DFT results

Cu2BiO4 in I41/a by PBEsol -> D_calc 8.26 g/cm³, E_compound − E_competing phases -41 meV/atom, total DOS at the Fermi energy 0.55 per eV per atom